First-principles data

Task: estimate the rVV10 result for trigonal Hf₂S₂Se₄Sn [P3m1, no. 156] (+3% isotropic strain within the (0001) plane).
Answer: calculated smallest direct gap 0.967 eV